* HfTaC2(10-14) (R-3m, No. 166): RPBE adsorption energy of atomic nitrogen at the GGA-RPBE level 0.44 eV
* LaZn5 (P6/mmm, No. 191): r²SCAN+rVV10 rigidity modulus 42 GPa, E 108 GPa
* Si53As (F-43m): HSE06 mean atomic volume 20.1 Å^3/atom
* double perovskite Sr2NiUO6: r²SCAN+U (remark: the magnetic order is undecided) maximum local magnetic moment 1.69 μ_B, Js 0.00 T, energy change from FM to the most stable non-FM ordering 0.0 meV per magnetic atom
* Y2SnSe (Cmcm): r2SCAN volumetric mass density 6.02 g/cm³, ΔE vs. competing phases 49 meV/atom, atomization energy per atom 4.94 eV/atom, total density of states (TDOS) at EF 0.45 per eV per atom
* Ba3ZrO5 (I4/mcm): r²SCAN+rVV10 formation energy -3.16 eV/atom
* Ti7Sn16GeO32 (I222, No. 23): r²SCANh magnetic moment per atom 0.00 μB/atom
* Sc4Te3 (Cmmm, No. 65): r2SCAN maximum local magnetic moment 0.59 μ_B, Js 0.00 T, magnitude of the spin polarisation P at the Fermi energy 0.00 %, energy change from FM to the most stable non-FM ordering -65 meV per magnetic atom
* Ti3Bi2 (R-3m, No. 166): r2SCAN mean atomic volume 21.6 Å^3/atom
* NpTaO4 (P2/c, No. 13): r2SCAN rigidity modulus 67 GPa, E 175 GPa
* Ta3Nb5 (P4/mmm, No. 123): PBEsol surface energy weighted by Wulff facet area fractions 2.488 J m-2, ECS flatness 1, crystal elongation from the Wulff construction 1.01, sphericity of the equilibrium crystal shape 0.95, formation energy of a 5 nm nanoparticle 0.346 eV/atom
* Cu2MnTe2 (P-3m1, No. 164): r2SCAN magnetic moment per atom 0.00 μB/atom
* MgV8O20 (Pm, No. 6): r²SCAN+rVV10 exfoliation energy per unit area 28.8 meV/Å², exfoliation energy without dispersion correction 12.68 meV/Å²
* TaNi2Al5 (I4/mmm), (001) surface, no spin: r2SCAN surface energy γ 2.08 J m-2
* Mg4HgS5 (R3m, No. 160): r²SCAN+rVV10 mean atomic volume 23.0 Å^3/atom
* Mn6N(131) (C2/m, No. 12): r2SCAN (remark: on (131), nearest to Mn) r2SCAN activation energy for H2 dissociation from the gas phase 0.283 eV, r2SCAN transition-state energy for H2 dissociation 0.28 eV